Y₂Hf₂Rh₃ (R-3m) by SevenNet-0 (machine-learned potential) -> min. optical phonon freq. at Γ (imag. as negative) 71.42 cm⁻¹
K₄CuBr₅ (R3m) by PET-MAD-S 1.6 (machine-learned potential) -> min. optical phonon freq. at Γ (imag. as negative) -100.5 cm⁻¹
Mg₃Cd₂ZnSe₆ (P3m1) by PET-OMat-S (machine-learned potential) -> min. optical phonon freq. at Γ (imag. as negative) 25.14 cm⁻¹
trimanganese silicide (Pm-3m) by PET-OMat-S (machine-learned potential) -> min. optical phonon freq. at Γ (imag. as negative) 239.6 cm⁻¹